Simulation summary

An O atom (bonded to 1 In, 1 Ga and 1 Zn; 2.87 Å from the defect) at an O vacancy (charge 0; the missing O was bonded to 2 In, 1 Ga and 1 Zn; nearest metals Ga at 1.4 Å, In at 2.0 Å, Zn at 2.5 Å, In at 2.7 Å and Zn at 3.2 Å) in a-InGaZnO$_4$ was studied in LAK on r2SCAN geometries (remark: such values missed their lab check; a learned potential made the glass), where its ¹⁷O quadrupolar coupling constant C_Q equals 4.69 MHz.